Computed values

Ga2 Ge2 O7 in No. 14 by r2SCAN+rVV10 -> formation enthalpy -1.91 eV per atom
ScNbB<sub>3</sub> (scandium niobium boride) in No. 63, (111) surface plane by r2SCAN -> electron work function 3.85 eV
tetradymite-type Hf2PTe2 in R-3m, (0001) surface by r2SCAN+D4 -> electron work function 4.99 eV
SnNb2O6 in C2/c by r2SCAN -> self-trapped electron level depth 0.91 eV, E<sub>ST</sub> (electron) 0.18 eV
Al1 Cd1 P1 Se1 in No. 160 by r2SCAN -> incompressibility 69 GPa
Sr<sub>4</sub>Sn<sub>4</sub>O<sub>11</sub> (strontium tin oxide) in No. 1 by G0W0@r2SCAN -> computed E<sub>g</sub>,dir − E<sub>g</sub> (G0W0, no excitonic effects) 0.13 eV
ZrB (zirconium boride) in No. 166 by r2SCAN+D4 -> density 6.13 g/cm³, energy relative to competing phases 51 meV per atom, DOS at E<sub>F</sub> 0.30 per eV per atom; vs experimental value: ZrB (NaCl type, Fm-3m): density 6.7 g/cm³ (X-ray)
In2MoO6 in P42/mnm by an optimally tuned hybrid with spin-orbit coupling -> computed bandgap 2.49 eV
As1 F3 O4 S1 in No. 19 by HSE06+D3 -> net magnetization 0.00 μB/atom
UCo<sub>4</sub>B (uranium cobalt boride) in No. 191, (10-11) surface plane by r2SCAN -> specific surface energy 2.38 J/m2
Mg4Se3S in Pmm2 by r2SCAN+rVV10 -> mean atomic volume 25.1 A^3/atom
AcNbO<sub>4</sub> (actinium niobium oxide) in No. 88 by an optimally tuned hybrid (PBE-based, with a spin-orbit correction) -> computed E<sub>g</sub>^dir − E<sub>g</sub> (optimally tuned hybrid) 0.07 eV